Calculated properties

## HfSeTe (#164), two-dimensional crystal, thickness of 4 layers
PBE+D3(BJ) results
workfunction: 4.75 eV

## Fe6AlAsN2 (I-42m), (100) surface, 7.8 Å film
r2SCAN results
remark: doubtful
workfunction: 4.12 eV

## NiMg₃C₄ (#71), (010) face, film 10.8 angstroms in thickness
r2SCAN results
workfunction: 3.78 eV

## TaSe₂, two-dimensional crystal
PBE results
workfunction: 4.70 eV

## MoPb2 (P6222), (0001) surface, 10.1 Å film
r2SCAN results
workfunction: 4.16 eV

## AgAu, (101) film, about 10 Å thick ({111} on the underlying cubic axes), with Cu for the outermost Ag
PBE results
workfunction: 4.92 eV

## VTa₂C₃ (#71), (010) face, film 6.5 angstroms in thickness
PBEsol results
workfunction: 3.73 eV

## 1T-TiSe₂, two-dimensional crystal, layer count 1
LDA results
workfunction: 5.48 eV

## NiAs-type CrSb (#194), (112̄0) face, film 4.0 angstroms in thickness
PBE results
workfunction: 5.08 eV

## NiHfGeSi (#31), (100) face, film 7.8 angstroms in thickness
PBEsol results
workfunction: 4.24 eV

## HfGe₂, (001)-oriented film, approximately 9 Å thick
SCAN results
workfunction: 4.31 eV

## Pt2Mo-type Ni₂V, (001) face, film 11.3 angstroms in thickness
LDA results
workfunction: 4.88 eV

## 2H-Au, (0001) face, film 21.9 angstroms in thickness
PBE results
remark: doubtful: the k-mesh, or the interpolation on it, may be too coarse
workfunction: 5.32 eV
observed: Au (Fm-3m): work function = 5.1 eV (approximate value)

## ordered Ta₀.₅Nb₀.₅As₀.₅P₀.₅ (#7), (010) face, film 9.6 angstroms in thickness
BLYP results
workfunction: 3.69 eV

## ordered Si₁.₅Ge₀.₅C (#119), (100) face, film 8.1 angstroms in thickness
PBEsol results
workfunction: 4.56 eV

## K, (001)-oriented film, ~8 Å thick, outermost K replaced by Cs
rSCAN results
workfunction: 2.13 eV